Computed values

r²SCAN+rVV10 run on hydroxylated anatase TiO2 (001) facet with 4.7 singly coordinated OH groups per nm², Hf atom (bonded to 4 Cl, and to 2 O of the surface) of intact adsorbed HfCl4, coverage 0.78 per nm² (remark: the real surface's full reconstruction is left out) finished: min. Hf-Cl bond distance = 2.34 angstrom, longest Hf-Cl bond distance = 2.52 angstrom, minimum adsorbate–substrate bond length d(Hf–O) = 2.08 angstrom, max. Hf-O bond length (adsorbate-substrate) = 2.10 angstrom, vertical offset Δz from the highest non-H atom of the pre-adsorption surface = 0.9 angstrom
ωB97M-V/SMD//B3LYP-D4 run on first transition state in the aqueous cleavage of the Si-H bond of Si(SiH3)3-H (a cluster model of silicon) by OH⁻, 6 further explicit waters, etchant at 1 mol/L, associative path; at this point: Si-O forms finished: WBI(Si–H_leaving) = 0.82, IAO atomic charge at the Si centre = 0.11 e, IAO charge q(H) of the leaving atom = -0.22 e, Wiberg bond order of the Si–O bond being formed = 0.16
binary-encounter-Bethe (BEB) theory on G0W0 levels//ωB97X-D3(BJ) run on gaseous RhCp(SMe2), name: (cyclopentadienyl)(dimethyl sulfide)rhodium (remark: not checked against measurements; a ground state's spin is unsure) finished: electron-impact total ionization cross section (TICS) at 50 eV = 31.1 Å², electron-impact total ionization cross section (TICS) at 70 eV = 32.2 Å², electron-impact total ionization cross section (TICS) at 100 eV = 30.9 Å², electron-impact total ionization cross section (TICS) at 200 eV = 24.1 Å², electron-impact total ionization cross section (TICS) at 500 eV = 14.0 Å², electron-impact total ionization cross section (TICS) at 1000 eV = 8.47 Å²
ωB97M-V/SMD//B3LYP-D4 run on reaction of the HF2⁻ anion with AlCl2(H2O)–OAl(OH)2(H2O) (model compound for Al2O3) that cleaves the Al–O linkage in water, 3 further explicit waters, etchant at 1 mol/L, a path on which the metal first binds the new group (remark: this method missed its lab check; includes the metal's uptake of water; the metal may hold too few waters; forms with a further bridge, which can be much lower, were left out) finished: E_elec(RC) rel. to isolated reactants = -115.8 kJ/mol, electronic energy ΔE of transition state 1 (hydrogen transfer and Al–F bond formation) referenced to the free reactants = -97.6 kJ/mol, ΔE_elec(separated reactants → IM1, bond unbroken, new metal-bound group other than H2O) = -163.5 kJ/mol, TS2 electronic energy relative to separated reactants (Al-F bond forming, H transfer) = -110.7 kJ/mol, electronic energy change from separated reactants to the second intermediate, in which the metal has gained a ligand other than water and the bond is still intact = -181.6 kJ/mol, electronic energy of the third transition state (Al–O bond breaking) with respect to the separated reactants = -128.9 kJ/mol
r²SCAN+rVV10 run on O adsorbed on clean Pd(111), coverage 11.4 nm⁻², 0.79 nm² cell (remark: a rebuilt layer, which a real surface needn't reach; from a provisional projection; its electronic state is in doubt; r2SCAN+rVV10's magnetism here may be an artefact) finished: avg. ICOHP (Pd–Pd back bonds, intact), before modification, surface Pd binding 1 added O = -0.89 eV, avg. ICOHP (Pd–Pd back bonds, intact), after modification, surface Pd bound to 1 added O = -0.87 eV
HSE06 on r²SCAN geometries run on a-InZnO (In:Zn = 1:1), Zn atom (bonded to 4 O; 2.50 Å from the defect) at interstitial H (charge -1; as a hydroxyl; nearest metals In at 2.2 Å, Zn at 2.3 Å, Zn at 2.3 Å, Zn at 2.5 Å and Zn at 2.8 Å) (remark: such values missed their lab check; a learned potential made the glass; it may ionize in a larger cell; metals trap two of the electrons, and in HSE06 such forms are almost never as stable as charge +1) finished: zinc-67 quadrupolar coupling C_Q = -18.9 MHz
rev-vdW-DF2 run on Sn at the coincidence interface of Cu(111) with two sheets of 2H-MoS2, one solute atom per 1.04 nm², matched at 19:12 surface cells, rotated by 6.6°, MoS2 strained by -0.2% and -0.2% (remark: not checked against measurements; an idealized interface, with no sites tried inside the MoS2) finished: segregation energy at the most stable site, relative to a substitutional site in bulk Cu (negative = favorable segregation) = -0.04 eV
HSE06 run on 4H-silicon carbide (space group P6_3mc, hexagonal), defect pair of Si on the C site and Si-site Sc, in its lowest form at each charge (remark: its two charges lie on unlike sites or axes; a charge isn't stable at this strain; not checked against measurements) finished: (+1/0) charge transition level above the VBM at -1.5% hydrostatic volume change = 1.018 eV, (+1/0) charge transition level above the VBM at +1.5% hydrostatic volume change = 0.791 eV, thermodynamic transition level ε(+1/0) relative to the valence band maximum under +2% biaxial strain in the (001) plane = 0.006 eV, ε(+1/0) − E_VBM for the lowest-energy orientation under [100] uniaxial stress at +1% strain = 0.811 eV
BEEF-vdW on rev-vdW-DF2 geometries run on clean Ta(110), ordered monolayer of the phosphonic acid C18H39O3P (R-PO(OH)2 → RPO3* + H2, R = octadecyl), 3.72 molecules per nm², 2 per cell (remark: not checked against measurements) finished: energy change per molecule on reaction of the gas with the uncoated surface (negative if energy is released) = -4.83 eV, work function of the bare surface = 5.01 eV
r²SCAN+rVV10 run on OH-terminated α-cristobalite SiO2(101), 4.9 single SiOH/nm², reaction O-BMe2* + O3 → O-BMe(OOOMe)* (oxidant's insertion; following O-H* + BMe3 → O-BMe2* + CH4; the grafted B is bonded to one O of the surface), 1.63 nm² cell (remark: other bonds change too) finished: interatomic distance of the newly created B-O bond in the reaction product = 1.38 angstrom, interatomic distance of the newly created C-O bond in the reaction product = 1.43 angstrom
HISS run on dangling bond on a Si atom bonded to three N, with H added, near the interface of Si3N4 on the polar orientations of Al0.25Ga0.75N, 5.1 Å into the amorphous Si3N4 from interface 2, the N face, (000-1), of Al0.25Ga0.75N against Si3N4 (remark: one site in one model; a lower structure may be missing; not checked against measurements) finished: passivation reaction energy relative to H2 molecules, with the Fermi level at Al0.25Ga0.75N midgap (negative if exothermic) = -1.83 eV
r²SCAN ΔSCF on r²SCAN+rVV10 geometries run on Y2O3(111) (bixbyite, hydroxylated, bridging OH: 3.1 nm⁻²), surface Y atom (bonded to 6 O, and to Cl of the adsorbate; 1.4 Å below the adsorbate-free surface's top heavy atom) beside the adsorbed product of the step O-H* + TiCl4 → O-TiCl3* + HCl, coverage 0.52 per nm² (remark: its lab check passed, but had no case like this; its calibration, in a metal, may not carry over; the product may have lower forms; less sure for a transition metal in a compound) finished: binding energy E_b of the yttrium 3d5/2 level with respect to the vacuum level of the surface without adsorbates (calibrated to one measured line) = 160.57 eV
ωB97M-V/C-PCM//B3LYP-D4 run on Ge–Ge bond rupture on H₂O attack in aqueous medium (germanium represented by the cluster Ge(OH)2F–GeH3), 3 further explicit waters, in pure water, associative path (remark: this method missed its lab check; in ωB97M-V/SMD it lies below a neighboring minimum, so is no barrier from that side) finished: ΔG(separated reactants → H-transfer TS3) at 25 °C = 162.8 kJ/mol
PBE0-D3(BJ)/SMD//B3LYP-D4 run on cleavage of the In–N bond by HF in water for the In(OH)2(H2O)-NHIn(OH)2(H2O) cluster model of InN, 3 further explicit waters, etchant at 1 mol/L, a path on which the metal first binds the new group (remark: this method missed its lab check; the metal has fewer neighbors than in many solids, so may react far more easily than its film; the metal may hold too few waters; ωB97M-V's barriers on metals are below measured ones; forms with a further bridge, which can be much lower, were left out) finished: Gibbs free energy barrier at 25 °C (largest rise from the reactants or any preceding minimum) = 52.7 kJ/mol, log10 of the reaction rate per bond in 1/s from the Eyring equation at 25 °C with 1 M etchant = 3.6
LAK ΔSCF on r²SCAN geometries run on amorphous In-Zn oxide (In:Zn = 1:3), Zn atom (with a share of the trapped electrons; neighbours O at 1.91, 2.03 and 2.17 Å; nearest metal Zn at 2.55 Å; 1.9 Å from the defect) at an O vacancy holding one H (charge -1; as H on metal; the missing O was bonded to 1 In and 3 Zn; nearest metals Zn at 1.9 Å, Zn at 2.1 Å, Zn at 2.1 Å, In at 2.2 Å and Zn at 3.1 Å) (remark: not checked against measurements; a learned potential made the glass; it may ionize in a larger cell; metals trap two of the electrons, and in HSE06 such forms are almost never as stable as charge +1; without the cell's charged background, about 0.2 eV higher per unit of positive charge) finished: ΔBE(Zn 2p) relative to the Zn mean in the defect-free film = -0.12 eV
RPBE//r²SCAN+rVV10 run on Ge(100)-(2×1), with one H on each dimer atom, reaction Ge-H* + InMe3 → Ge-Me* + InHMe2 (ligand's swap with surface hydrogen), 1.28 nm² cell (remark: not checked against measurements) finished: activation barrier from the adsorbed state = 1.29 eV, ΔE_TS with reactants at infinite separation as reference = 1.63 eV, E_a,rev (from adsorbed products) = 1.07 eV, overall energy barrier including desorption (largest rise from any state to a later one) = 1.63 eV
r²SCAN+rVV10//rev-vdW-DF2 run on the reaction Rh(acac)3(g) + 69/4 O2(g) → Rh(s) + 15 CO2(g) + 21/2 H2O(g), acac: acetylacetonate (remark: this method missed its lab check, putting depositions too far uphill) finished: electronic energy change of the reaction, ΔE = -69.47 eV, Δ_rG at 200 °C, p_i = 1 bar for every gas = -73.91 eV, Δ_rG at 300 °C, p_i = 1 bar for every gas = -74.88 eV, Δ_rG at 400 °C, p_i = 1 bar for every gas = -75.84 eV
RPBE at r²SCAN's lattice run on wurtzite gallium(III) nitride (space group P6_3mc, hexagonal), Ga-site Na, charge -1, Cs but nearly C3v symmetry, local vibrational mode: the 3rd highest of 8, mostly of atoms other than the defect's Na (remark: may lie within the host's longitudinal optical band) finished: harmonic vibrational wavenumber = 731 cm⁻¹
ωB97X-D3(BJ) run on transition state of the gas-phase ligand exchange SiCl(CH3)3 + SiCl(CH3)3 → SiCl2(CH3)2 + Si(CH3)4, singlet path, step 1 of 2 finished: r_Si–C (bond formed during the reaction) = 2.32 angstrom, Si-C Mayer bond order (bond formed by the reaction) = 0.47
HSE06 (partly with r²SCAN force constants) + T-matrix and Boltzmann transport run on zinc-blende GeSi (space group F-43m), S on Ge's site, ordered model, neutral, 1e20 defects/cm³ (remark: the same calculation in r2SCAN missed its lab check; rough, as its electronic state depends on the k-points; the real, disordered material conducts heat much less well; rough, as a distortion around the defect is nearly unstable; the force constants are rough) finished: κ_ph at T = 200 K = 29.9 W/m·K, κ_ph at T = 400 K = 20.9 W/m·K, κ_ph at T = 600 K = 16.9 W/m·K
r²SCAN run on amorphous In-Ga-Zn oxide (In:Ga:Zn = 1:3:6), O atom (bonded to 1 Ga and 3 Zn; 3.05 Å from the defect) at an O vacancy (charge 0; the missing O was bonded to 1 In, 1 Ga and 2 Zn; nearest metals Zn at 1.6 Å, Zn at 1.7 Å, In at 2.2 Å, Ga at 2.4 Å and Zn at 2.8 Å) (remark: such values missed their lab check; a learned potential made the glass) finished: C_Q(¹⁷O) = 3.64 MHz, quadrupolar asymmetry = 0.78
r²SCAN+rVV10 on rev-vdW-DF2 geometries run on bare Al(111), ordered monolayer of the amine C4H11N (R-NH2 → RNH2*, R = butyl) (remark: not checked against measurements; a thicker slab binds a little more weakly; a small difference, which magnifies errors) finished: ΔE_rxn per additional molecule for a coverage change from 3.63 to 4.15 nm⁻² (exothermic if negative) = -0.3 eV, ΔE_rxn per additional molecule for a coverage change from 4.15 to 4.84 nm⁻² (exothermic if negative) = -0.7 eV
ωB97M-V/SMD//B3LYP-D4 run on the aqueous reaction H2O2 + Al(OH)2(NH2)(H2O) → Al(OH)2(ONH2)(H2O) + H2O, undissociated molecules at 1 mol/L in pure water, no explicit solvent (remark: checked against only a few measurements) finished: Gibbs free energy of reaction at 25 °C = -91.8 kJ/mol, reaction electronic energy = -111.2 kJ/mol
r²SCAN+rVV10 run on NO adsorbed on bare GaAs(110), coverage 0.74 per nm², intact finished: energy cost of deforming the surface to its adsorbed geometry = 0.05 eV, deformation energy of the adsorbate = 0.00 eV, interaction energy between the distorted adsorbate and distorted surface = -0.57 eV, non-local van der Waals contribution to the adsorption energy = -0.11 eV, zero-point energy change upon adsorption (ΔZPE) = 0.03 eV, maximum harmonic frequency of the adsorbate = 1792 cm⁻¹